Task: estimate the r²SCAN+rVV10 result for a P substitutional on S (P(S)) (4-fold site) in MgV₄S₈ (F4̄3m, #216) (1/32 substitution).
Answer: total magnetic moment per cell 23 μB and highest spin magnetic moment among all atomic sites 1.506 μB

Q: What does DFT (r2SCAN) give for a neutral vacancy on the Mg sublattice (V(Mg)) (site 2 of 3) in Mg₅ZnO₆ (P3̄m1, #164) (simulation box of 48 atoms) (remark: doubtful: the moment doesn't fit the electron count, so bands are partly filled on this k-mesh)?
A: The total magnetic moment per cell is 1.813 μB and the highest spin magnetic moment among all atomic sites is 0.278 μB.

Task: estimate the DFT (PBEsol) result for a neutral Pt vacancy in CoPtF6 (P-31c) (48-atom cell).
Answer: total magnetic moment per cell 22 μB and highest spin magnetic moment among all atomic sites 2.730 μB

Task: estimate the DFT (PBEsol) result for a Si substitutional on N (Si(N)) (site 2 of 3) in Ca₃N₂ (C2/m, #12) (1/12 substitution).
Answer: total magnetic moment per cell 1 μB and highest spin magnetic moment among all atomic sites 0.328 μB

Q: What does AM05 give for a neutral Ta interstitial in La2TaNbO8 (C2) (24-atom cell)?
A: The total magnetic moment per cell is 1 μB and the highest spin magnetic moment among all atomic sites is 0.267 μB.

Q: What does r²SCAN+D3(BJ) give for a Sb substitutional on S (Sb(S)) (site 2 of 3) in enargite-type Cu₃PS₄ (3.12% Sb doping)?
A: The total magnetic moment per cell is 1 μB and the highest spin magnetic moment among all atomic sites is 0.166 μB.

Task: estimate the r²SCAN+rVV10 result for a Ti substitutional on Lu (Ti(Lu)) in La₂YLuO₆ (P2₁/c, #14) (1/4 substitution).
Answer: total magnetic moment per cell 1 μB and highest spin magnetic moment among all atomic sites 0.696 μB

Q: What does r²SCAN-L give for a neutral B vacancy in Li2BF5 (I41/amd) (32-atom cell) (remark: doubtful: the cell, or its vacuum, may be too small for this result)?
A: The total magnetic moment per cell is 1 μB and the highest spin magnetic moment among all atomic sites is 0.229 μB.

Q: What does DFT (PBEsol) give for Mn substituting for Cr in CrCuAl2 (P4/mmm) (1 in 8) (remark: doubtful)?
A: The total magnetic moment per cell is 10.73 μB.

Task: estimate the DFT (r2SCAN) result for a neutral vacancy on the In sublattice (V(In)) in ordered In₀.₈Ga₀.₂P (I4̄, #82) (simulation box of 30 atoms).
Answer: total magnetic moment per cell 3 μB and highest spin magnetic moment among all atomic sites 0.420 μB

Task: estimate the DFT (PBEsol) result for a neutral I interstitial in ScPbIO6 (P312) (27-atom cell).
Answer: total magnetic moment per cell 0.998 μB and highest spin magnetic moment among all atomic sites 0.207 μB

Task: estimate the DFT (PBEsol) result for a Cd substitutional on Cu (Cd(Cu)) in Ni₃Cu (C2/m, #12) (1/9 substitution) (remark: doubtful).
Answer: total magnetic moment per cell 14.17 μB

Q: What does optB88-vdW give for a Se substitutional on Cl (Se(Cl)) (2-fold site) in TaOCl₂Br (C2/m, #12) (1/12 substitution)?
A: The total magnetic moment per cell is 1.001 μB and the highest spin magnetic moment among all atomic sites is 0.519 μB.

Task: estimate the DSH result for a neutral Cd vacancy (site 4 of 4) in Cd6Se5Te (Pmm2) (24-atom cell) (remark: doubtful).
Answer: total magnetic moment per cell 0.500 μB and highest spin magnetic moment among all atomic sites 0.083 μB

Task: estimate the DFT-LDA result for a Ti substitutional on As (Ti(As)) (6-fold site) in As₂Se₃ (C2/m, #12) (12.5% Ti doping) (remark: doubtful).
Answer: total magnetic moment per cell 0.000 μB and highest spin magnetic moment among all atomic sites 0.000 μB

Q: What does DFT-LDA give for a Co substitutional on Te (Co(Te)) in InSiTe₃ (P3̄1m, #162) (1/18 substitution)?
A: The total magnetic moment per cell is 0.982 μB and the highest spin magnetic moment among all atomic sites is 1.025 μB.

Q: What does optB88-vdW give for an Ag substitutional on Hg (Ag(Hg)) (site 2 of 5) in Hg₅ZnS₆ (P3m1, #156) (1/20 substitution) (remark: doubtful: the moment doesn't fit the electron count, so bands are partly filled on this k-mesh)?
A: The total magnetic moment per cell is 0.600 μB and the highest spin magnetic moment among all atomic sites is 0.068 μB.

Q: What does DD-r²SCANH give for an In substitutional on Ge (In(Ge)) (site 2 of 2) in ordered Sn₀.₂₅Ge₀.₅Si₀.₂₅Se₂ (P2, #3) (1/8 substitution)?
A: The total magnetic moment per cell is 1 μB and the highest spin magnetic moment among all atomic sites is 0.085 μB.

Task: estimate the mBEEF result for a Ru substitutional on Ir (Ru(Ir)) in IrAlF₆ (R3̄, #148) (1/4 substitution).
Answer: total magnetic moment per cell 1 μB and highest spin magnetic moment among all atomic sites 0.895 μB

Q: What does DFT-LDA give for a Cl substitutional on O (Cl(O)) (2-fold site) in KN₂O₂SF₅ (P2₁/m, #11) (1/8 substitution)?
A: The total magnetic moment per cell is 1 μB and the highest spin magnetic moment among all atomic sites is 0.344 μB.

Q: What does r²SCAN+D3(BJ) give for a neutral vacancy on the I sublattice (V(I)) (next to 1 Cl and 1 I) in ICl (Cm, #8) (simulation box of 32 atoms)?
A: The total magnetic moment per cell is 0.999 μB and the highest spin magnetic moment among all atomic sites is 0.119 μB.

Task: estimate the rVV10 result for a Bi substitutional on Se (Bi(Se)) in CoSeBr (P1̄, #2) (1/12 substitution).
Answer: total magnetic moment per cell 0.997 μB and highest spin magnetic moment among all atomic sites 0.323 μB

Task: estimate the LDA+U result for Sb substituting for Ge in Na2TiGeO5 (P4/nmm) (1 in 4).
Answer: total magnetic moment per cell 1 μB and highest spin magnetic moment among all atomic sites 0.236 μB

Q: What does vdW-DF2 give for a neutral native N interstitial (Nᵢ) in VNCl₄ (P1̄, #2) (simulation box of 36 atoms)?
A: The total magnetic moment per cell is 3 μB and the highest spin magnetic moment among all atomic sites is 1.728 μB.

Q: What does DFT (r2SCAN) give for a Mn substitutional on Hf (Mn(Hf)) in Th3P4-type Hf₃N₄ (16.7% Mn doping)?
A: The total magnetic moment per cell is 3 μB and the highest spin magnetic moment among all atomic sites is 2.858 μB.

Q: What does DFT (r2SCAN) give for a P substitutional on O (P(O)) (next to 4 Ca and 2 Sr) in ordered Sr₀.₂Ca₀.₈O (C2/m, #12) (1/15 substitution)?
A: The total magnetic moment per cell is 1 μB and the highest spin magnetic moment among all atomic sites is 0.556 μB.

Q: What does PBEsol+D3(BJ) give for a neutral vacancy on the Cl sublattice (V(Cl)) in CsClF₂ (Pnnm, #58) (simulation box of 32 atoms)?
A: The total magnetic moment per cell is 0.995 μB and the highest spin magnetic moment among all atomic sites is 0.290 μB.

Q: What does DFT (r2SCAN) give for a Re substitutional on vanadium (Re(V)) in scheelite ScVO₄ (1/8 substitution)?
A: The total magnetic moment per cell is 2 μB and the highest spin magnetic moment among all atomic sites is 0.862 μB.

Task: estimate the DFT (PBEsol) result for neutral H in an interstitial position (Hᵢ) in Ca₂MnSbO₆ (C2/m, #12) (simulation box of 40 atoms) (remark: not the ground state).
Answer: total magnetic moment per cell 17 μB and highest spin magnetic moment among all atomic sites 3.479 μB

Q: What does DFT (r2SCAN) give for a neutral vacancy on the In sublattice (V(In)) (site 1 of 2) in CsYIn₂Cl₆ (R3, #146) (simulation box of 30 atoms)?
A: The total magnetic moment per cell is 1.001 μB and the highest spin magnetic moment among all atomic sites is 0.397 μB.

Q: What does r²SCAN+D3(BJ) give for neutral antisite In on the S sublattice (In(S)) (site 2 of 4) in ordered In₀.₂₅Ga₀.₇₅S (R3m, #160) (simulation box of 32 atoms) (remark: doubtful)?
A: The total magnetic moment per cell is 1 μB and the highest spin magnetic moment among all atomic sites is 0.116 μB.

Q: What does optB88-vdW give for Bi substituting for S in zinc-blende BeS (F-43m) (1 in 27) (remark: doubtful: the moment doesn't fit the electron count, so bands are partly filled on this k-mesh)?
A: The total magnetic moment per cell is 0.780 μB and the highest spin magnetic moment among all atomic sites is 0.330 μB.